DFT results

ScIrCl₆ (No. 5) was studied in HSE06 hybrid DFT, where its calculated minimum vertical gap between the valence and conduction bands equals 3.66 eV, its calculated E_gap with SO coupling equals 3.51 eV and its calculated minimum direct band gap with spin-orbit coupling equals 3.56 eV.
FrRb₂PdF₅ (No. 127) was studied in r2SCAN meta-GGA, where its mean Bader charge on francium atoms equals 0.92 e, its mean Bader charge on rubidium atoms equals 0.90 e, its mean Bader charge on palladium atoms equals 1.03 e and its mean Bader charge on fluorine atoms equals -0.75 e.
Co₂ZnIn (No. 47) was studied in r2SCAN meta-GGA, where its mean Bader charge on cobalt atoms equals -0.12 e, its mean Bader charge on zinc atoms equals 0.07 e and its mean Bader charge on indium atoms equals 0.16 e.
Rb4HgAs2 (R-3m) was studied in r2SCAN+rVV10, where its bulk modulus B equals 16 GPa.
Within r2SCAN+rVV10, Ba₄AgGa (No. 123) is found to have a ρλ along the worst axis of 178 ×10⁻¹⁶ Ω m².
CsTi₅Te₈ (No. 12) was studied in r2SCAN+rVV10, where its formation energy per atom equals -0.95 eV per atom.
Within r2SCAN+rVV10, RbNa5Te3 (Cmcm) is found to have a calculated E_gap of 2.46 eV.
Within r2SCAN+rVV10, Sr₄P₂IBr (No. 166) is found to have a C11 of 69.4 GPa, a C12 of 19.1 GPa, a C13 of 20.4 GPa, a C33 of 50.0 GPa, a C44 of 21.6 GPa and a C14 of -4.9 GPa.